First-principles data

* β-Si3N4(0001) with 6.0 OH and 6.0 NH per nm², carrying the product of O-H* + Ru(tmm)(CO)3 → O-Ru(CO)3(tmm·H)*, reaction Ru(CO)3(tmm·H)* + H2 → RuH(CO)3* + tmm·H2, surface cell area 1.50 nm²: ωB97M-V//r2SCAN+rVV10 (remark: not checked against measurements; the slab has a lower form) activation barrier from the adsorbed state 1.49 eV, energy of the transition state with respect to the separated reactants 1.39 eV, ΔE, separated reactants → adsorbed products -0.89 eV, energy of the separated products relative to the separated reactants 0.51 eV, desorption energy of the gaseous by-product 1.40 eV
* clean Cu(111), reaction [C6H4S]H* + RuO4 → [C6H4S]ORuO2(OH)* at a full inhibitor layer of benzenethiol (bound by PhSH → C6H5S* + ½ H2; 5.4 per nm²), surface cell area 1.48 nm²: r2SCAN+rVV10 (remark: not checked against measurements; the adsorbed precursor is ionized, so this holds only at about one per cell) activation barrier from the adsorbed state 1.01 eV
* Si(111), with one H on each top Si atom, etch step (*Si)SiF3 + HCl(g) → *SiH + SiClF3(g) (HCl breaking the last Si-Si back bond), 1.15 nm² cell: r2SCAN+rVV10 (remark: this method missed its lab check on barriers) activation energy from the adsorbed state 1.58 eV, energy of the transition state with respect to the infinitely separated reactants 1.40 eV, reverse activation energy relative to the adsorbed products 2.26 eV, maximum energy increase from any state to any later state along the reaction path, counting desorption 1.58 eV
* vitreous Al2SiO5, reaction Si-O + H2O → Si-OH + H-O of one molecule with one Si-O bond, attack on Si with 4 O ligands, at one bond of length 1.57 Å selected for a low TS, leaving O attached to 1 Si and 1 Al at 147° relative to the bond: r2SCAN on r2SCAN+rVV10 geometries (remark: barely checked against measurements; a learned potential made the glass; other bonds change too; probably about 0.2 eV too low, to judge by coupled cluster on molecules; the search is unsure in glasses with a metal; includes the molecule's move from another atom, where it may react more easily; the attacked bond doesn't fully break) reaction barrier measured from the molecule's most stable state beside the bond 0.68 eV
* amorphous SiO2 with 4.1 OH per nm², etch step (*O)2SiF2 + COF2(g) → (*O)SiF3 + *OCOF (COF2 breaking the Si-O back bond; once the site has reacted with 1 HF), at the Si that starts bonded to F at 1.57, F at 1.58, O at 1.59 and O at 1.61 Å, whose 1.61 Å bond breaks, 1.45 nm² cell: HSE06-D3(BJ)//r2SCAN+rVV10 with a CCSD(T) cluster correction (remark: r2SCAN+rVV10 missed its lab check on barriers; one patch of a glass that a learned potential made; one site of one small amorphous model; the surface is metastable, as it has a lower form) activation energy from the adsorbed state 2.16 eV, energy of the transition state with respect to the infinitely separated reactants 1.63 eV, reverse activation energy 2.19 eV
* anatase TiO2(001) without adsorbates, etch step CH3F(g) → CH3 (on 1 O) + F (on 1 Ti) (CH3F breaking its C-F bond), 1.28 nm² supercell: rev-vdW-DF2//r2SCAN+rVV10 (remark: not checked against measurements; a higher saddle may lie on the way; the saddle covers only a later part of the step) activation energy from the adsorbed state 1.15 eV, ETS − E_separated reactants 0.60 eV
* clean Mo(110), reaction MoO2Cl2 → MoO2Cl* + Cl* at a full inhibitor layer of HCOOH (bound by HCOOH → CHO2* + ½ H2; 7.2 per nm²), surface cell area 1.54 nm²: rev-vdW-DF2//r2SCAN+rVV10 (remark: not checked against measurements; the adsorbed precursor is ionized, so this holds only at about one per cell; the top may be a constrained point on the way into the layer) activation barrier from the adsorbed state 1.55 eV
* fluorinated bixbyite In2O3(111), with 3.4 F per nm², ligand transfer F* + HI → I* + HF, which hands I to a top In atom (originally bonded to 3 O and 3 F), 1.78 nm² cell: rev-vdW-DF2//r2SCAN+rVV10 (remark: r2SCAN+rVV10 missed its lab check on barriers) activation energy from the adsorbed state 0.56 eV, ETS − E_separated reactants 0.31 eV, reverse activation energy from the adsorbed products 1.84 eV, highest overall barrier between any state and a later state, with the desorption step counted 0.93 eV